hydroxylated (101) face of α-cristobalite SiO2 with 4.9 OH nm⁻² present as single silanols, band of the O-H stretch of weakly hydrogen-bonded OH bonded to Si (3 modes per cell) at the reacting site after the step O-SiMe3* + SiCl4 → O-SiCl3* + SiMe3Cl (earlier: SiMe3(NMe2) binds at O-H and loses NMe2 as HNMe2), 1.6 nm² surface cell
functional: HSE06-D3(BJ)
remark: not checked against measurements; the product may have lower forms
absolute IR intensity A per cell (E-field perpendicular to the surface): 84 km/mol